formula, space group, case, theory, remark, result
YSi, Cmcm, 0.2 at.% excess Y, r2SCAN + transition-state theory with r2SCAN vibrations, this method missed its lab check on diffusion in compounds; a lower path may exist, "local Arrhenius slope −kB ∂ln D/∂(1/T) at 300 °C for net-transport, non-tracer D of Y along c 2.48 eV; log₁₀ of the c-axis Y diffusivity for net mass transport (not the tracer diffusivity) in cm²/s at 100 °C -36.9; log₁₀ of the c-axis Y diffusivity for net mass transport (not the tracer diffusivity) in cm²/s at 300 °C -25.2; log₁₀ of the c-axis Y diffusivity for net mass transport (not the tracer diffusivity) in cm²/s at 400 °C -21.9; pre-exponential factor of the net-transport (non-tracer) diffusion coefficient of Y along the c axis 0.0005 cm²/s; activation volume of the non-tracer, net-transport diffusivity of Y in the [001] direction 0.32 atomic volumes"
Al3Y, P63/mmc, stoichiometric crystal, PBEsol + transition-state theory with r2SCAN vibrations, the same calculation in r2SCAN missed its lab check on diffusion in compounds; a lower path may exist, "in-plane (basal) diffusion activation energy Q of Y at 300 °C (net atomic transport, not tracer) 5.42 eV; base-10 logarithm of the in-plane (basal) diffusion coefficient of Y for net transport rather than tracer motion, in cm²/s, at 100 °C -69.4; base-10 logarithm of the in-plane (basal) diffusion coefficient of Y for net transport rather than tracer motion, in cm²/s, at 300 °C -44.0; base-10 logarithm of the in-plane (basal) diffusion coefficient of Y for net transport rather than tracer motion, in cm²/s, at 400 °C -36.9"